First-principles data

rhombohedral CSi₃ [R3m, no. 160]
functional: DFT (LDA)
volume: 14.1 Å³/atom

AsNbO4 [Pna21], +2.4% uniaxial strain along [001]
functional: HSE06@PBE
calculated band gap: 4.42 eV

tetragonal Ca₂RuNbO₆ [P4/mmm, no. 123]
functional: DFT (PBE)
density of states within about 0.2 eV of the Fermi level: 0.243 states/eV per atom
spin polarisation near the Fermi level: -48.52 %
largest spin moment on one atom: 0.866 μB

rhombohedral ordered Sn₀.₅Ge₀.₅Se₀.₅Te₀.₅ [R3m, no. 160], biaxially strained by +3% in the (0001) plane
functional: B3LYP
remark: doubtful: the step to a band edge, which was taken from another method's bands, may not hold here
calculated band gap: 0.82 eV

monoclinic NiVFeO₄ [Cc, no. 9]
functional: PBE+U
formation energy: -1.84 eV/atom

tetragonal GeWO₅ [I4mm, no. 107]
functional: MACE-MPA-0 (machine-learned potential)
volume: 16.7 Å³/atom

orthorhombic VAsBr [Cmmm, no. 65]
functional: DFT (r2SCAN)
calculated band gap: 0.00 eV

cubic Ba₂PSbS₆ [Fm3̄m, no. 225]
functional: rSCAN
density of states within about 0.2 eV of the Fermi level: 0.391 states/eV per atom